Computed values

| formula | space group | functional | result |
|---|---|---|---|
| tetragonal GePd4Sn3Sr2 | P-4m2 | r²SCAN | principal EFG component Vzz at the Sr site 0.78 ×10²¹ V/m²; EFG asymmetry (Sr) 0.59; magnitude of e²qQ/h at the Sr site 5.77 MHz; highest Sr NQR frequency 0.934 MHz; principal EFG component Vzz at the Ge site -8.43 ×10²¹ V/m²; EFG asymmetry (Ge) 0.00 |
| orthorhombic Ag2Br4CuRb | Pmn21 | r2SCAN+rVV10 | principal EFG component Vzz at the Rb site -1.60 ×10²¹ V/m²; EFG asymmetry (Rb) 0.73; magnitude of e²qQ/h at the Rb site 5.17 MHz; highest Rb NQR frequency 2.81 MHz; principal EFG component Vzz at the Ag site 9.29 ×10²¹ V/m²; EFG asymmetry (Ag) 0.16 |
| orthorhombic O3S | Ama2 | r2SCAN+rVV10 | principal EFG component Vzz at the S site -11.1 ×10²¹ V/m²; EFG asymmetry (S) 0.13; magnitude of e²qQ/h at the S site 18.6 MHz; highest S NQR frequency 9.31 MHz |
| triclinic C12H24CdCl6N4O2 | P-1 | r2SCAN+rVV10 | principal EFG component Vzz at the Cd site 4.84 ×10²¹ V/m²; EFG asymmetry (Cd) 0.61; principal EFG component Vzz at the O site -13.6 ×10²¹ V/m²; EFG asymmetry (O) 0.79; magnitude of e²qQ/h at the O site 8.41 MHz; highest O NQR frequency 2.30 MHz |
| NbRh3Zn2 | Cmmm | r²SCAN | principal EFG component Vzz at the Nb site 2.19 ×10²¹ V/m²; EFG asymmetry (Nb) 0.35; magnitude of e²qQ/h at the Nb site 17.0 MHz; highest Nb NQR frequency 2.80 MHz |
| tetragonal Br2IIn3 | I4/mmm | r2SCAN+rVV10 | principal EFG component Vzz at the I site 0.75 ×10²¹ V/m²; EFG asymmetry (I) 0.00; magnitude of e²qQ/h at the I site 12.5 MHz; highest I NQR frequency 3.76 MHz; principal EFG component Vzz at the Br site -0.094 ×10²¹ V/m²; EFG asymmetry (Br) 0.00 |
| CaScGa2 | Amm2 | r²SCAN | principal EFG component Vzz at the Ca site -1.33 ×10²¹ V/m²; EFG asymmetry (Ca) 0.69; magnitude of e²qQ/h at the Ca site 1.31 MHz; highest Ca NQR frequency 0.267 MHz; principal EFG component Vzz at the Sc site -1.00 ×10²¹ V/m²; EFG asymmetry (Sc) 0.59 |
| tetragonal BiGaPt5 | P4/mmm | r²SCAN | principal EFG component Vzz at the Ga site -1.52 ×10²¹ V/m²; EFG asymmetry (Ga) 0.00; magnitude of e²qQ/h at the Ga site 6.27 MHz; highest Ga NQR frequency 3.14 MHz; principal EFG component Vzz at the Bi site -9.83 ×10²¹ V/m²; EFG asymmetry (Bi) 0.00 |
| monoclinic OPb3SSe | P21/m | r2SCAN+rVV10 | principal EFG component Vzz at the O site 1.96 ×10²¹ V/m²; EFG asymmetry (O) 0.45; magnitude of e²qQ/h at the O site 1.21 MHz; highest O NQR frequency 0.351 MHz; principal EFG component Vzz at the Se site -8.15 ×10²¹ V/m²; EFG asymmetry (Se) 0.06 |
| hexagonal Ca6Pd2Si | P-62m | r²SCAN | principal EFG component Vzz at the Pd site -3.61 ×10²¹ V/m²; EFG asymmetry (Pd) 0.00; magnitude of e²qQ/h at the Pd site 57.6 MHz; highest Pd NQR frequency 17.3 MHz; principal EFG component Vzz at the Si site -2.14 ×10²¹ V/m²; EFG asymmetry (Si) 0.00 |
| Fr2PdH6 | Fm-3m | r²SCAN | principal EFG component Vzz at the Fr site 0.00 ×10²¹ V/m²; principal EFG component Vzz at the Pd site 0.00 ×10²¹ V/m²; principal EFG component Vzz at the H site 1.09 ×10²¹ V/m²; EFG asymmetry (H) 0.00; magnitude of e²qQ/h at the H site 0.076 MHz; highest H NQR frequency 0.057 MHz |
| rhombohedral P2S6Si | R3 | r2SCAN+rVV10 | principal EFG component Vzz at the Si site -0.25 ×10²¹ V/m²; EFG asymmetry (Si) 0.00 |
| Y2MnAl3 | P63/mmc | r²SCAN | principal EFG component Vzz at the Al site -1.62 ×10²¹ V/m²; EFG asymmetry (Al) 0.45; magnitude of e²qQ/h at the Al site 5.75 MHz; highest Al NQR frequency 1.66 MHz |
| tetragonal Ru5Si2VY2 | P4/mbm | r²SCAN | principal EFG component Vzz at the Si site 0.60 ×10²¹ V/m²; EFG asymmetry (Si) 0.27 |
| monoclinic NpO12Rb2U3 | C2/m | r2SCAN+U | principal EFG component Vzz at the Rb site 1.29 ×10²¹ V/m²; EFG asymmetry (Rb) 0.16; magnitude of e²qQ/h at the Rb site 4.18 MHz; highest Rb NQR frequency 2.10 MHz |
| hexagonal H2I4LaY | P-6m2 | r2SCAN+rVV10 | principal EFG component Vzz at the La site 5.74 ×10²¹ V/m²; EFG asymmetry (La) 0.00; magnitude of e²qQ/h at the La site 28.6 MHz; highest La NQR frequency 6.13 MHz; principal EFG component Vzz at the Y site 2.66 ×10²¹ V/m²; EFG asymmetry (Y) 0.00 |